In2AlSb3 (space group #119) was studied in DFT (LDA) (remark: doubtful: the gap is so narrow that the bands may be inverted), where its average electron effective mass equals 0.02 mₑ.
Y2GaVO7 (space group #8) (-2.25% uniaxial strain along [010]) was studied in DFT (LDA) (remark: doubtful), where its average electron effective mass equals 3.58 mₑ.
Within SCAN, In2AlPSb2 (space group #119) is found to have an average electron effective mass of 0.05 mₑ.
ordered NaTa0.5Nb0.5O3 (space group #225) was studied in SCAN, where its average electron effective mass equals 0.43 mₑ.
Within DFT-PBEsol, MgGaAlO4 (space group #74) (-2.4% uniaxial strain along [100], other dimensions held) is found to have an average electron effective mass of 0.33 mₑ.
Within DFT-r2SCAN, ordered Sc0.8Ga0.2N (space group #71) (on the lattice of Sc4InN5) is found to have an average electron effective mass of 0.35 mₑ.
LuTaO4 (space group #115) was studied in DFT-PBE (remark: doubtful), where its average electron effective mass equals 0.62 mₑ.
ZrPtS4 (space group P-3m1) was studied in rev-vdW-DF2, where its average electron effective mass equals 0.54 mₑ.